Relaxed structures from a DFT study of interstitial H at the Ga core of the Frank partial of vacancy type in GaAs (F-43m)

They can include metastable forms and reference structures, such as a clean host or a free molecule. Learned potentials proposed many of the starting structures, and made any amorphous part.

The defect in the dipole's cell (As308Ga308H, charge +1), relaxed in r2SCAN:
617
Lattice="21.3215 -21.2769 -1.8854 20.0624 21.2769 1.9412 0 0 16.0337" pbc="T T T"
As 23.971 -11.873 0.049
Ga 26.291 -11.046 0.028
As 26.3 -8.584 0.032
Ga 28.556 -7.639 0.007
As 33.078 -7.473 0.031
Ga 7.865 -6.636 0.043
As 28.515 -5.214 0.022
Ga 23.987 -4.556 0.041
As 7.916 -4.167 0.032
Ga 30.69 -4.166 0.034
Ga 10.279 -3.615 -0.032
Ga 3.354 -2.954 0.03
H 30.413 -2.527 0.037
As 23.998 -2.121 0.039
Ga 26.215 -1.227 0.017
As 3.496 -0.47 0.042
As 37.71 -0.352 0.049
As 19.105 -18.339 0.091
Ga 21.493 -17.577 0.093
As 21.583 -15.115 0.072
Ga 23.94 -14.338 0.059
Ga 16.946 -14.099 0.077
As 16.999 -11.635 0.07
Ga 19.344 -10.951 0.065
Ga 12.43 -10.398 0.077
As 19.374 -8.502 0.062
As 12.446 -7.944 0.089
Ga 21.693 -7.761 0.052
Ga 14.814 -7.387 0.059
Ga 35.281 -6.271 0.051
As 21.693 -5.317 0.053
As 14.847 -4.956 0.061
Ga 17.192 -4.326 0.067
As 35.292 -3.741 0.05
Ga 37.65 -2.848 0.055
As 17.244 -1.908 0.089
Ga 29.23 -1.409 0.052
Ga 19.555 -1.167 0.068
Ga 12.703 -0.593 0.095
Ga 14.955 2.117 0.217
As 12.601 1.738 0.873
Ga 9.472 7.557 1.784
As 7.358 6.179 1.937
As 14.094 7.65 1.923
As 9.534 10.018 1.875
As 16.308 11.025 1.949
Ga 11.689 11.313 1.911
Ga 27.458 -14.297 2.034
As 27.473 -11.794 2.04
Ga 29.687 -10.642 2.016
As 29.766 -8.176 2.038
Ga 25.151 -7.774 2.037
As 25.148 -5.319 2.034
Ga 27.406 -4.4 2.02
As 4.505 -3.832 2.032
Ga 6.894 -3.164 2.034
Ga 34.089 -2.927 2.05
As 27.677 -1.96 1.974
As 7.172 -0.651 2.023
As 34.07 -0.303 2.042
Ga 4.812 0.318 2.021
As 22.981 1.188 2.047
Ga 25.283 1.967 2.025
As 4.967 2.819 2.01
As 32.156 3.482 2.024
Ga 7.374 3.603 2.017
Ga 34.543 4.037 2.024
As 25.295 4.371 2.023
As 18.536 4.527 2.043
Ga 27.637 4.944 2.027
Ga 20.822 5.309 2.026
As 34.65 6.522 2.013
As 27.723 7.373 2.006
As 20.844 7.747 1.992
Ga 30.102 7.872 2.007
Ga 23.157 8.487 1.997
Ga 16.337 8.583 1.962
As 30.124 10.327 1.998
As 23.187 10.929 1.982
Ga 25.526 11.612 1.989
Ga 18.613 11.867 1.964
As 25.562 14.058 1.978
As 18.638 14.323 1.955
Ga 20.978 15.107 1.966
As 21.045 17.566 1.958
As 22.678 -18.406 2.102
Ga 17.94 -17.487 2.094
As 25.116 -15.149 2.067
As 18.062 -15.009 2.081
Ga 20.424 -14.276 2.078
As 20.479 -11.813 2.067
As 13.548 -11.33 2.071
Ga 22.815 -11.047 2.056
Ga 15.9 -10.713 2.074
As 22.841 -8.588 2.052
As 15.922 -8.263 2.075
As 8.96 -7.562 2.054
Ga 18.268 -7.622 2.068
Ga 11.309 -6.959 2.064
Ga 31.915 -6.844 2.062
As 18.292 -5.185 2.072
As 11.325 -4.476 2.07
Ga 20.603 -4.453 2.062
As 31.944 -4.327 2.085
Ga 13.733 -4.112 2.067
As 20.669 -2.016 2.072
As 13.707 -1.717 2.075
Ga 22.962 -1.235 2.066
Ga 16.083 -1.073 2.082
Ga 38.953 0.458 2.051
Ga 31.885 0.999 2.056
As 16.257 1.317 2.093
Ga 18.521 2.098 2.063
Ga 13.994 5.257 2.126
As 11.57 4.741 2.534
As 12.745 1.499 3.387
As 10.849 6.878 3.661
Ga 12.898 8.27 3.905
As 12.894 10.703 3.925
As 15.152 14.246 3.944
As 17.505 17.6 3.95
As 19.968 20.878 3.948
Ga 26.274 -11.046 4.045
As 26.279 -8.584 4.046
As 12.449 -7.932 4.045
Ga 28.51 -7.592 4.027
As 28.489 -5.188 4.034
Ga 24.018 -4.546 4.048
Ga 30.543 -3.896 4.031
Ga 3.354 -2.957 4.029
As 24.123 -2.109 4.042
As 3.5 -0.473 4
Ga 1.162 0.399 3.996
Ga 35.365 0.522 4.04
As 26.406 1.184 4.04
Ga 15.041 2.112 4.029
As 8.553 2.612 4.045
As 35.618 3.052 4.032
Ga 3.748 3.65 3.996
As 28.738 4.133 4.043
As 21.911 4.46 4.038
Ga 31.126 4.493 4.039
Ga 24.215 5.202 4.044
Ga 17.43 5.349 4.046
As 31.212 6.948 4.017
Ga 33.577 7.488 4.02
As 24.27 7.63 4.001
As 17.438 7.781 3.987
Ga 26.609 8.287 3.989
Ga 19.733 8.59 3.998
As 26.641 10.718 3.987
As 19.748 11.037 3.975
Ga 29.016 11.256 4
Ga 15.132 11.767 3.953
Ga 22.074 11.802 3.983
As 22.12 14.257 3.973
Ga 24.474 14.973 3.983
Ga 17.47 15.13 3.956
Ga 19.875 18.402 3.958
As 19.106 -18.341 4.102
Ga 21.494 -17.582 4.107
As 21.58 -15.118 4.085
Ga 23.936 -14.344 4.074
Ga 16.946 -14.102 4.082
As 23.96 -11.878 4.063
As 17.002 -11.637 4.075
Ga 19.348 -10.948 4.072
Ga 12.437 -10.386 4.06
As 19.383 -8.497 4.069
Ga 21.705 -7.754 4.059
As 33.095 -7.495 4.062
Ga 14.813 -7.367 4.085
Ga 7.859 -6.632 4.059
Ga 35.285 -6.268 4.06
As 21.717 -5.307 4.059
As 14.838 -4.931 4.095
Ga 17.188 -4.323 4.078
As 7.901 -4.16 4.063
As 35.289 -3.737 4.057
Ga 37.647 -2.847 4.066
As 17.241 -1.904 4.071
Ga 29.55 -1.698 4.069
Ga 19.548 -1.161 4.065
Ga 26.371 -1.184 4.094
Ga 12.709 -0.786 4.136
As 37.711 -0.351 4.054
Ga 8.246 0.111 4.147
As 30.53 0.502 4.051
As 19.56 1.268 4.093
Ga 21.855 2.028 4.053
As 15.17 4.504 4.087
Ga 10.269 -3.639 4.176
Ga 11.025 3.091 4.251
As 10.353 -1.221 4.816
Ga 28.62 1.849 4.807
Ga 9.559 7.315 5.787
As 9.599 9.866 5.835
As 7.346 6.143 5.901
As 13.994 7.522 5.939
Ga 11.692 11.285 5.933
Ga 27.492 -14.315 6.047
As 27.487 -11.806 6.036
Ga 29.714 -10.673 5.956
As 29.772 -8.189 6.003
Ga 31.889 -6.787 6.037
Ga 27.402 -4.385 6.048
As 31.885 -4.266 6.04
As 4.469 -3.846 6.041
As 27.758 -1.956 6.049
As 34.128 -0.33 6.049
Ga 4.664 0.339 6.03
Ga 31.943 0.887 6.046
As 22.948 1.173 6.049
Ga 25.221 1.929 6.041
As 4.95 2.821 5.999
As 32.155 3.423 6.03
Ga 7.374 3.596 6.018
Ga 34.53 4.03 6.035
As 25.343 4.354 6.029
Ga 27.672 5.075 6.026
Ga 20.805 5.299 6.043
As 34.65 6.516 6.026
As 27.71 7.469 6.012
As 20.857 7.739 5.998
Ga 30.107 7.893 6.015
Ga 16.249 8.515 5.98
Ga 23.167 8.489 6.003
As 30.133 10.344 6.007
As 23.188 10.928 5.989
As 16.283 10.979 5.962
Ga 25.532 11.592 5.996
Ga 18.592 11.845 5.975
As 25.562 14.044 5.99
As 18.628 14.308 5.964
Ga 20.97 15.099 5.972
As 21.043 17.561 5.963
As 22.69 -18.404 6.115
Ga 17.937 -17.485 6.102
As 25.135 -15.148 6.075
As 18.059 -15.006 6.09
Ga 20.42 -14.275 6.086
As 20.477 -11.811 6.077
As 13.538 -11.309 6.077
Ga 22.811 -11.044 6.067
Ga 15.9 -10.724 6.079
As 22.839 -8.584 6.064
As 15.927 -8.28 6.076
Ga 25.147 -7.768 6.052
As 8.974 -7.568 6.061
Ga 18.27 -7.624 6.074
Ga 11.359 -7.087 6.077
As 25.149 -5.314 6.055
As 18.295 -5.189 6.076
As 11.411 -4.66 6.084
Ga 20.607 -4.457 6.065
Ga 13.746 -4.008 6.102
Ga 6.836 -3.165 6.064
Ga 34.072 -2.943 6.054
As 20.673 -2.023 6.065
As 13.856 -1.564 6.145
Ga 22.985 -1.253 6.053
Ga 16.204 -1.031 6.092
As 6.923 -0.636 6.083
Ga 38.961 0.456 6.061
As 16.057 1.371 6.135
Ga 18.386 2.114 6.081
As 18.507 4.539 6.07
Ga 13.896 5.073 6.073
As 12.107 3.43 6.383
As 10.381 -1.185 7.342
Ga 28.618 1.845 7.278
As 10.705 6.856 7.844
Ga 12.832 8.19 7.939
As 12.88 10.652 7.942
Ga 26.287 -11.045 8.045
As 26.291 -8.585 8.05
Ga 28.537 -7.619 8.024
As 33.068 -7.454 8.049
As 28.512 -5.207 8.04
As 7.916 -4.167 8.048
Ga 10.279 -3.615 7.985
Ga 3.355 -2.953 8.047
Ga 26.367 -1.206 8.042
Ga 8.332 0.207 7.963
Ga 1.161 0.4 8.035
As 30.538 0.514 8.041
As 26.404 1.17 8.035
As 8.584 2.82 8.045
As 35.617 3.05 8.039
Ga 3.768 3.652 8.005
As 28.737 4.137 8.013
As 21.922 4.454 8.04
Ga 31.126 4.493 8.019
Ga 24.222 5.202 8.014
As 31.212 6.949 8.018
Ga 33.573 7.503 8.024
As 24.269 7.63 8.012
As 17.447 7.781 7.981
Ga 26.608 8.283 8.032
Ga 19.74 8.588 7.991
As 26.638 10.714 8.012
As 19.749 11.034 7.98
Ga 29.011 11.255 8.01
Ga 15.113 11.754 7.958
Ga 22.073 11.797 7.99
As 15.146 14.242 7.955
As 22.111 14.251 7.98
Ga 24.46 14.963 7.987
Ga 17.466 15.129 7.965
As 17.506 17.601 7.958
Ga 19.88 18.405 7.966
As 19.993 20.882 7.957
As 19.105 -18.34 8.108
Ga 21.493 -17.578 8.11
As 21.582 -15.115 8.089
Ga 23.939 -14.339 8.076
Ga 16.947 -14.096 8.094
As 23.968 -11.875 8.066
As 17.002 -11.632 8.087
Ga 19.347 -10.946 8.081
Ga 12.431 -10.396 8.094
As 19.38 -8.496 8.079
As 12.448 -7.943 8.106
Ga 21.701 -7.753 8.069
Ga 14.817 -7.385 8.076
Ga 7.865 -6.636 8.06
Ga 35.274 -6.261 8.068
As 21.71 -5.307 8.07
As 14.851 -4.954 8.078
Ga 24.008 -4.543 8.059
Ga 17.197 -4.324 8.083
Ga 30.557 -3.888 8.052
As 35.276 -3.733 8.067
Ga 37.639 -2.848 8.072
As 24.113 -2.108 8.057
As 17.256 -1.906 8.106
Ga 29.572 -1.689 8.053
Ga 19.571 -1.168 8.085
Ga 12.7 -0.592 8.111
As 3.496 -0.469 8.059
As 37.709 -0.352 8.066
Ga 35.363 0.521 8.062
As 19.57 1.261 8.053
Ga 21.864 2.021 8.055
As 15.111 4.519 8.115
Ga 17.385 5.352 8.079
Ga 14.955 2.117 8.232
Ga 10.728 4.347 8.16
As 12.6 1.739 8.888
Ga 9.471 7.565 9.801
As 14.098 7.646 9.94
As 9.532 10.026 9.892
Ga 11.684 11.33 9.928
Ga 29.685 -10.629 10.032
As 29.76 -8.161 10.049
Ga 27.404 -4.394 10.043
As 4.505 -3.832 10.049
As 27.739 -1.962 10.048
As 7.172 -0.651 10.04
Ga 4.812 0.319 10.037
Ga 31.884 1.008 10.046
Ga 25.29 1.969 10.045
As 4.967 2.82 10.027
As 32.158 3.487 10.039
Ga 7.374 3.605 10.034
Ga 34.545 4.039 10.041
As 25.3 4.373 10.038
Ga 27.644 4.942 10.034
Ga 20.822 5.31 10.04
As 7.358 6.182 9.954
As 34.652 6.525 10.03
As 27.725 7.372 10.02
As 20.844 7.747 10.008
Ga 30.103 7.874 10.024
Ga 23.157 8.488 10.012
Ga 16.339 8.583 9.979
As 30.125 10.329 10.015
As 23.187 10.929 9.998
As 16.31 11.025 9.966
Ga 25.526 11.612 10.004
Ga 18.615 11.867 9.981
As 25.562 14.058 9.994
As 18.64 14.323 9.971
Ga 20.979 15.107 9.982
As 21.046 17.567 9.975
As 22.679 -18.405 10.119
Ga 17.939 -17.487 10.111
As 25.117 -15.148 10.083
As 18.062 -15.008 10.097
Ga 20.424 -14.276 10.094
Ga 27.458 -14.294 10.051
As 20.479 -11.812 10.085
As 27.473 -11.79 10.056
As 13.549 -11.329 10.088
Ga 22.814 -11.046 10.073
Ga 15.901 -10.711 10.091
As 22.841 -8.587 10.07
As 15.925 -8.261 10.091
Ga 25.149 -7.772 10.056
As 8.96 -7.562 10.071
Ga 18.272 -7.619 10.084
Ga 11.309 -6.959 10.08
Ga 31.891 -6.789 10.058
As 25.149 -5.319 10.059
As 18.299 -5.182 10.089
As 11.325 -4.476 10.086
Ga 20.612 -4.451 10.078
As 31.885 -4.271 10.065
Ga 13.734 -4.111 10.083
Ga 6.895 -3.164 10.05
Ga 34.056 -2.927 10.065
As 20.7 -2.014 10.081
As 13.707 -1.717 10.089
Ga 23.007 -1.242 10.068
Ga 16.082 -1.073 10.093
As 34.067 -0.299 10.059
Ga 38.952 0.458 10.068
As 22.99 1.184 10.062
As 16.257 1.317 10.107
Ga 18.522 2.098 10.077
As 18.536 4.527 10.058
Ga 13.995 5.254 10.143
As 11.57 4.742 10.551
As 12.745 1.499 11.402
As 10.849 6.88 11.676
Ga 12.9 8.269 11.918
As 12.897 10.702 11.932
Ga 28.511 -7.592 12.046
As 33.096 -7.495 12.039
Ga 3.354 -2.957 12.045
Ga 29.548 -1.695 11.995
Ga 26.373 -1.189 12.023
As 3.501 -0.474 12.017
Ga 1.162 0.399 12.012
As 30.524 0.507 12.048
Ga 15.042 2.11 12.044
As 35.617 3.052 12.049
Ga 3.748 3.651 12.012
As 31.213 6.949 12.034
Ga 33.577 7.489 12.036
As 24.27 7.631 12.017
As 17.439 7.781 12.003
Ga 26.608 8.289 12.001
Ga 19.734 8.589 12.014
As 26.641 10.72 12.002
As 19.749 11.037 11.992
Ga 29.016 11.257 12.017
Ga 15.133 11.769 11.967
Ga 22.075 11.801 12
As 15.152 14.248 11.956
As 22.12 14.257 11.989
Ga 24.474 14.973 12
Ga 17.47 15.131 11.972
As 17.505 17.6 11.963
Ga 19.874 18.402 11.973
As 19.968 20.879 11.965
As 19.107 -18.341 12.119
Ga 21.494 -17.582 12.123
As 21.58 -15.118 12.101
Ga 23.936 -14.344 12.091
Ga 16.945 -14.103 12.099
As 23.96 -11.878 12.08
As 17.002 -11.638 12.092
Ga 26.274 -11.046 12.061
Ga 19.348 -10.948 12.089
Ga 12.437 -10.386 12.076
As 26.28 -8.584 12.064
As 19.382 -8.498 12.087
As 12.449 -7.933 12.061
Ga 21.705 -7.755 12.077
Ga 14.813 -7.367 12.101
Ga 7.859 -6.632 12.076
Ga 35.286 -6.268 12.071
As 21.717 -5.307 12.08
As 28.49 -5.187 12.06
As 14.838 -4.931 12.11
Ga 24.018 -4.546 12.068
Ga 17.187 -4.323 12.092
As 7.901 -4.16 12.079
Ga 30.543 -3.891 12.07
As 35.289 -3.737 12.059
Ga 37.647 -2.847 12.077
As 24.122 -2.109 12.082
As 17.24 -1.904 12.078
Ga 19.547 -1.16 12.063
As 37.71 -0.351 12.07
Ga 35.364 0.522 12.052
As 26.4 1.181 12.064
As 19.559 1.268 12.106
Ga 21.855 2.029 12.063
As 8.553 2.613 12.062
As 28.737 4.138 12.058
As 15.171 4.502 12.104
As 21.911 4.46 12.052
Ga 31.126 4.494 12.054
Ga 24.215 5.203 12.058
Ga 17.431 5.348 12.062
Ga 10.269 -3.639 12.193
Ga 12.709 -0.785 12.151
Ga 8.246 0.111 12.164
Ga 11.025 3.091 12.267
As 10.353 -1.221 12.832
Ga 28.614 1.852 12.811
Ga 9.559 7.315 13.801
As 9.6 9.866 13.845
As 7.346 6.142 13.916
Ga 11.693 11.286 13.934
Ga 29.717 -10.686 13.971
As 29.779 -8.204 14.014
Ga 31.915 -6.84 14.031
As 31.944 -4.321 14.018
Ga 4.665 0.339 14.047
Ga 31.938 0.877 14.036
As 4.95 2.821 14.016
As 32.151 3.418 14.045
Ga 7.374 3.595 14.034
As 25.338 4.355 14.044
Ga 27.664 5.085 14.035
As 34.648 6.514 14.043
As 13.995 7.521 13.953
As 27.708 7.477 14.026
As 20.857 7.739 14.015
Ga 30.106 7.893 14.032
Ga 16.249 8.515 13.996
Ga 23.167 8.489 14.019
As 30.133 10.344 14.024
As 23.188 10.928 14.006
As 16.284 10.979 13.977
Ga 25.532 11.592 14.013
Ga 18.592 11.845 13.991
As 25.562 14.044 14.007
As 18.628 14.308 13.98
Ga 20.97 15.099 13.989
As 21.043 17.561 13.978
As 22.69 -18.405 14.131
Ga 17.937 -17.486 14.119
As 25.135 -15.15 14.091
As 18.059 -15.007 14.107
Ga 20.42 -14.275 14.103
Ga 27.492 -14.319 14.063
As 20.477 -11.812 14.094
As 27.488 -11.811 14.051
As 13.536 -11.312 14.094
Ga 22.811 -11.045 14.084
Ga 15.897 -10.727 14.096
As 22.84 -8.585 14.083
As 15.923 -8.283 14.093
Ga 25.148 -7.769 14.071
As 8.973 -7.568 14.078
Ga 18.266 -7.627 14.091
Ga 11.358 -7.088 14.094
As 25.149 -5.314 14.08
As 18.287 -5.193 14.092
As 11.411 -4.661 14.1
Ga 20.598 -4.459 14.08
Ga 27.405 -4.389 14.068
Ga 13.746 -4.008 14.117
As 4.469 -3.847 14.058
Ga 6.836 -3.165 14.081
Ga 34.104 -2.943 14.07
As 20.639 -2.024 14.074
As 27.702 -1.953 14.122
Ga 22.937 -1.246 14.053
Ga 16.204 -1.031 14.103
As 6.923 -0.636 14.1
As 34.127 -0.333 14.065
Ga 38.961 0.456 14.076
As 22.936 1.178 14.065
Ga 25.211 1.93 14.059
Ga 18.385 2.113 14.095
Ga 34.527 4.027 14.051
As 18.507 4.538 14.086
Ga 13.897 5.072 14.088
Ga 20.805 5.298 14.058
As 13.856 -1.564 14.159
As 16.056 1.37 14.151
As 12.109 3.428 14.399
Ga 28.595 1.878 15.282
As 10.383 -1.185 15.358
As 10.706 6.854 15.858
As 12.878 10.653 15.949
Ga 8.333 0.207 15.98
As 26.386 1.153 16.05
Ga 3.768 3.651 16.022
As 28.722 4.157 16.028
Ga 31.118 4.485 16.036
Ga 24.221 5.203 16.031
As 31.21 6.943 16.035
Ga 33.571 7.5 16.041
As 24.268 7.63 16.03
As 17.447 7.781 15.998
Ga 12.831 8.191 15.952
Ga 19.74 8.587 16.008
As 26.638 10.714 16.029
As 19.749 11.034 15.997
Ga 29.01 11.254 16.027
Ga 15.112 11.752 15.973
Ga 22.073 11.797 16.007
As 15.146 14.24 15.967
As 22.111 14.25 15.997
Ga 24.46 14.962 16.004
Ga 17.467 15.128 15.98
As 17.507 17.6 15.971
Ga 19.881 18.405 15.981
As 19.994 20.882 15.973
Ga 1.161 0.4 16.052
Ga 35.363 0.521 16.078
As 30.54 0.585 16.057
As 19.564 1.262 16.07
Ga 21.856 2.025 16.072
As 8.584 2.819 16.062
As 35.616 3.049 16.056
As 15.111 4.52 16.132
As 21.92 4.457 16.057
Ga 17.385 5.351 16.096
Ga 26.607 8.283 16.05
Ga 10.73 4.345 16.175
